First-principles data

Crystal  Space group  Method  HSE06 SHC [ħ/e S/cm]  Unconventional spin Hall conductivity (HSE06, spin polarisation along the spin flow) [ħ/e S/cm]
trigonal Bi₄Te  P3̄m1  HSE06, intrinsic part, bands filled at 300 K  893  110
hexagonal Hf₂Ta₂C₂AsP  P6₃mc  HSE06, intrinsic part, bands filled at 300 K  -629  241